Calculated properties

Task: estimate the r2SCAN result for a N3≡Ga• dangling bond near the SiO2/Al0.25Ga0.75N polar-face interfaces (0.6 Å into the Al0.25Ga0.75N from interface 1, the metal face, (0001), of Al0.25Ga0.75N against SiO2, total charge 0, reaction: among the atoms of Ga-H + HF, a step that breaks Ga-H and O-H and forms Al-F, Ga-O, Ga-O and H-H) (remark: one path at one site in one model; may include a change elsewhere in the stack; not checked against measurements).
Answer: initial-state energy relative to the isolated neutral passivated site and gas-phase HF -1.26 eV and EFS relative to isolated neutral passivated site + HF(g) -0.77 eV